Computed values

Task: estimate the r2SCAN meta-GGA result for intermetallic Mg5Ga [P-6m2].
Answer: ε″ (interband, 3 eV) 3.6 and ε″ (interband, 5 eV) 0.80

Q: What does r2SCAN meta-GGA give for Ta7Nb9 [Pm-3m]?
A: The ε″ (interband, 0.5 eV) is 11, the ε″ (interband, 0.75 eV) is 5.9, the ε″ (interband, 1 eV) is 6.9, the ε″ (interband, 1.25 eV) is 8.9, the ε″ (interband, 1.5 eV) is 9.5 and the ε″ (interband, 2 eV) is 10.